DFT results

AMSET without the carriers' screening of phonons (r2SCAN's bands fitted to HSE06's, with spin-orbit coupling) run on Ag2ZnGeTe4 [I-4, tetragonal], temperature: 300, bands: hse06, carriers: electrons, doping: 19 finished: n-type Seebeck coefficient S (10¹⁹ cm⁻³, 300 K, AMSET) = -128 μV/K, AMSET-calculated power factor (PF) at 300 K, maximised over electron concentration = 10.7 μW/(cm K²), AMSET power factor at 300 K and optimal electron doping along the most favourable axis = 11.9 μW/(cm K²), ratio of the maximum n-type power factor along the best axis to the worst-axis power factor at the same carrier concentration (AMSET, 300 K) = 1.4, zT_max (n-type, 300 K, assumed κ_lat) = 0.21
r2SCAN meta-GGA run on BeAs2 [C2/c, monoclinic] finished: bulk modulus = 77 GPa
r2SCAN+rVV10 run on RbB4N4 [P-3m1, trigonal] finished: minimum plasma frequency over polarization directions = 0.63 eV, intermediate principal plasma energy normalized to the largest = 1, solar absorptance α_s (flat surface) = 57 %, daylight transmittance at a film thickness of 10 nm = 97 %, localised surface plasmon Q factor (−ε_1/ε_2) for 1550 nm light = 0.01, optical reflectance for 1550 nm light = 76 %
G0W0 from r2SCAN run on NaMg2Bi2 [C2/m, monoclinic], start: r²SCAN finished: G0W0 electron lifetime at 2 eV = 23.0 fs, hot-electron inelastic mean free path at 2 eV calculated with G0W0 = 11.8 nm, τ_h at 2 eV (G₀W₀) = 6.1 fs, G0W0 hole inelastic mean free path at 2 eV = 2.9 nm, hot-electron inelastic mean free path at 5 eV calculated with G0W0 = 2.3 nm